PBE run on PtPdAu6 (P4/mmm), -2.4% biaxial strain in the (001) plane (remark: doubtful) finished: energy relative to the unstrained structure = 5.881 meV atom⁻¹
Stillinger-Weber (force field) run on Mo2S3Se, sheet, +0.5% biaxial strain in its plane finished: energy relative to the unstrained structure = 0.588 meV atom⁻¹, mean in-plane stress (σxx + σyy)/2 (negative in compression) = 0.637 N/m
PET-MAD-S 1.6 (machine-learned potential) run on SnMgO2, nanosheet, under an in-plane biaxial strain of -1% finished: energy relative to the unstrained structure = 0.990 meV atom⁻¹, mean in-plane stress (σxx + σyy)/2 (negative in compression) = -1.153 N/m
SevenNet-l3i5+D3(BJ) (machine-learned potential) run on Ba2SrTi3O9 (Pmm2), +0.5% uniaxial strain along [100] finished: energy relative to the unstrained structure = 0.207 meV atom⁻¹, axial stress under uniaxial loading (tensile positive) = 1.042 GPa
r2SCAN run on orthorhombic AuAg2CuIn12 (Pmm2, orthorhombic), +0.8% (100) biaxial strain (remark: doubtful) finished: energy relative to the unstrained structure = 0.528 meV atom⁻¹
LDA run on rhombohedral perovskite LaAlO3, +1.6% [1-100] uniaxial strain finished: energy relative to the unstrained structure = 2.190 meV atom⁻¹, axial stress under uniaxial loading (tensile positive) = 4.787 GPa
PBE run on orthorhombic SnGeO4 (Cmmm, orthorhombic), uniaxially strained by +1.6% along [100], zero transverse strain finished: energy relative to the unstrained structure = 3.075 meV atom⁻¹, axial stress under uniaxial loading (tensile positive) = 5.902 GPa
PBE run on Zn2HfSnO6 (R3), +1.6% biaxial strain in the (11-20) plane, other dimensions held finished: energy relative to the unstrained structure = 6.875 meV atom⁻¹, half-trace of the in-plane stress tensor (compression negative) = 5.542 GPa
PBE run on α-AgSbS2 (C2/c), -0.75% uniaxial strain along [001] finished: energy relative to the unstrained structure = 0.147 meV atom⁻¹, axial stress under uniaxial loading (tensile positive) = -0.242 GPa, hole effective mass mh* harmonically averaged over directions = 1.189 m0
PET-MAD-S 1.6 (machine-learned potential) run on TiSiC2 (P63mc), -3% biaxial strain in the (0001) plane, other dimensions held finished: energy relative to the unstrained structure = 31.07 meV atom⁻¹, half-trace of the in-plane stress tensor (compression negative) = -14.74 GPa
PET-OMat-S (machine-learned potential) run on monoclinic MnFe5 (P2/m, monoclinic), +1% (010) biaxial strain, out-of-plane dimension fixed finished: energy relative to the unstrained structure = 2.547 meV atom⁻¹, half-trace of the in-plane stress tensor (compression negative) = 3.562 GPa
r2SCAN run on cubic CsRbO (F-43m, cubic), -0.5% (001) biaxial strain finished: energy relative to the unstrained structure = 0.397 meV atom⁻¹, half-trace of the in-plane stress tensor (compression negative) = -0.362 GPa
PBEsol run on Li4PCl (R-3m), +1% biaxial strain in the (0001) plane finished: energy relative to the unstrained structure = 0.692 meV atom⁻¹, half-trace of the in-plane stress tensor (compression negative) = 0.746 GPa
PBEsol run on hexagonal YFe5 (P6/mmm, hexagonal), -3% (0001) biaxial strain, out-of-plane dimension fixed (remark: doubtful) finished: energy relative to the unstrained structure = 28.67 meV atom⁻¹
PET-MAD-S 1.6 (machine-learned potential) run on Al2PAs (R3m), +4.5% biaxial strain in the (0001) plane, other dimensions held finished: energy relative to the unstrained structure = 45.62 meV atom⁻¹, half-trace of the in-plane stress tensor (compression negative) = 6.877 GPa
PBE run on rhombohedral ScNaF4 (R-3m, rhombohedral), +0.8% [0001] uniaxial strain finished: energy relative to the unstrained structure = 0.039 meV atom⁻¹, axial stress under uniaxial loading (tensile positive) = 0.547 GPa
LDA run on h-BN (P63/mmc), +2.4% biaxial strain in the (0001) plane finished: energy relative to the unstrained structure = 33.50 meV atom⁻¹, half-trace of the in-plane stress tensor (compression negative) = 24.13 GPa
GFN1-xTB (tight binding) run on MoSSe (P3m1), +3% biaxial strain in the (0001) plane, other dimensions held (remark: doubtful: it relaxed to a cell whose proportions differ from the given one's by over 8%) finished: energy relative to the unstrained structure = 17.53 meV atom⁻¹, half-trace of the in-plane stress tensor (compression negative) = 4.648 GPa
Buckingham (force field) run on rutile (TiO2), +4.5% [110] uniaxial strain finished: energy relative to the unstrained structure = 25.57 meV atom⁻¹, axial stress under uniaxial loading (tensile positive) = 17.07 GPa
Tersoff (force field) run on trigonal Ge5Si7 (P3m1, trigonal), +2% [1-100] uniaxial strain finished: energy relative to the unstrained structure = 3.739 meV atom⁻¹, axial stress under uniaxial loading (tensile positive) = 2.850 GPa
RPBE+D4 run on trigonal Mg2ZnO3 (P-3m1, trigonal), -2.4% [0001] uniaxial strain finished: energy relative to the unstrained structure = 4.931 meV atom⁻¹, axial stress under uniaxial loading (tensile positive) = -6.794 GPa
PET-MAD-S 1.6 (machine-learned potential) run on HfTiNb2N4 (Pmm2), -1.5% biaxial strain in the (001) plane finished: energy relative to the unstrained structure = 7.024 meV atom⁻¹, half-trace of the in-plane stress tensor (compression negative) = -7.108 GPa
PBEsol run on rhombohedral Na2TaNbO6 (R3, rhombohedral), +1% (0001) biaxial strain finished: energy relative to the unstrained structure = 1.640 meV atom⁻¹, half-trace of the in-plane stress tensor (compression negative) = 2.469 GPa
Stillinger-Weber (force field) run on WSSe, sheet, -1% biaxial strain in its plane finished: energy relative to the unstrained structure = 2.885 meV atom⁻¹, mean in-plane stress (σxx + σyy)/2 (negative in compression) = -1.584 N/m
PET-MAD-S 1.6 (machine-learned potential) run on orthorhombic W2MoO9 (Cmmm, orthorhombic), +2% (010) biaxial strain finished: energy relative to the unstrained structure = 15.65 meV atom⁻¹, half-trace of the in-plane stress tensor (compression negative) = 8.200 GPa
PET-OMAD-S (machine-learned potential) run on delafossite CuRhO2 (R-3m, rhombohedral), +1.6% [1-100] uniaxial strain finished: energy relative to the unstrained structure = 1.104 meV atom⁻¹, axial stress under uniaxial loading (tensile positive) = 1.930 GPa
PET-OMAD-S (machine-learned potential) run on tetragonal In5GaBi6 (P-4m2, tetragonal), +1.5% (100) biaxial strain, out-of-plane dimension fixed finished: energy relative to the unstrained structure = 3.388 meV atom⁻¹, half-trace of the in-plane stress tensor (compression negative) = 1.201 GPa
SevenNet-l3i5 (machine-learned potential) run on rhombohedral Pd3GaBiS2 (R-3m, rhombohedral), -1.5% (10-10) biaxial strain finished: energy relative to the unstrained structure = 1.625 meV atom⁻¹, half-trace of the in-plane stress tensor (compression negative) = -0.953 GPa
SevenNet-l3i5 (machine-learned potential) run on orthorhombic RuPtO4 (Cmmm, orthorhombic), +1% [010] uniaxial strain finished: energy relative to the unstrained structure = 1.155 meV atom⁻¹, axial stress under uniaxial loading (tensile positive) = 3.286 GPa
SevenNet-0 (machine-learned potential) run on rhombohedral BiFeO3 (R3c, rhombohedral), +1.5% (0001) biaxial strain, out-of-plane dimension fixed finished: energy relative to the unstrained structure = 4.225 meV atom⁻¹, half-trace of the in-plane stress tensor (compression negative) = 3.435 GPa
CHGNet 0.3.0 (machine-learned potential) run on TaTe2, nanosheet, under an in-plane biaxial strain of +3% finished: energy relative to the unstrained structure = 3.518 meV atom⁻¹, mean in-plane stress (σxx + σyy)/2 (negative in compression) = 0.397 N/m
LDA run on Zn2NCl (P3m1), -1% biaxial strain in the (0001) plane finished: energy relative to the unstrained structure = 2.267 meV atom⁻¹, half-trace of the in-plane stress tensor (compression negative) = -2.355 GPa